Calculations on the tantalum cadmium sulfide Ta5CdS12 (No. 189) (dopants on nearby sites) with HSE06+D3(BJ) yield a density of states within about 0.4 eV of the Fermi level of 0.430 states/eV per atom. Calculations on ordered Hf0.5Zr0.5S0.5Se1.5 (No. 8) with PET-MAD-S 1.6+D3(BJ) (machine-learned potential) yield a formation energy of -1.64 eV per atom. With MS-B86bl, we obtain for the (100) face of lanthanum rhodium palladium silicide LaRhPdSi2 (No. 119) (8.3 Å thick film) a work function of 3.84 eV. With HSE06, we obtain for a neutral Ru vacancy in RuRh3Al4 (Pmmm) (32-atom cell) a density of states within about 0.4 eV of the Fermi level of 0.186 states/eV per atom. With HSE06, we obtain for the (110) face of Ag-Al compound Ag7Al3 (No. 25) (9.4 Å thick film) a density of states within about 0.2 eV of the Fermi level of 0.260 states/eV per atom. With r2SCAN, we obtain for the (11-20) face of Hf4InC2Sb (No. 187) (6.7 Å thick film) a surface energy of 1.98 J/m². With optPBE-vdW, we obtain for Ti6Mo2AlCo3 (Cmmm) a net magnetic moment of 0.06 μB per atom. With PBEsol, we obtain for the Ca-Au-Ag-In compound Ca3Au2AgIn3 (No. 157) a density of states within about 0.4 eV of the Fermi level of 0.522 states/eV per atom.